DFT results

[optB86b-vdW on r2SCAN geometries] Os (space group P6_3/mmc), lanthanum diffusing by the vacancy mechanism, substituting for Os, as a complex with a vacant Os site (remark: not checked against measurements): migration barrier (within the (001) plane) = 3.88 eV, upper bound on the migration barrier (in all three dimensions) = 3.99 eV
[hybrid DFT (HSE06)] alpha-CaF2, gallium hopping between interstitial positions, path: the lowest for long-range travel, charge +1 (remark: not checked against measurements): migration barrier = 1.60 eV
[RPBE] diffusion of B interstitials along the Σ5 (210) symmetric tilt boundary with [001] tilt axis in CsCl-type RuAl (remark: not checked against measurements): migration barrier (along [001]) = 0.72 eV, migration barrier (along [1-20]) = 2.45 eV, migration barrier in the easiest direction minus the bulk's = -0.57 eV, migration barrier in the easiest direction minus the bulk's, plus the segregation energy = -1.71 eV
[RPBE] diffusion of the pair of substitutional Si and a vacancy on Ni sites along the Σ7 (321)[-111] symmetric tilt grain boundary in CsCl-type NiAl (remark: not checked against measurements; a path might leave an antisite behind): migration barrier (along [-111]) = 1.78 eV, migration barrier (along [1-45]) = 2.10 eV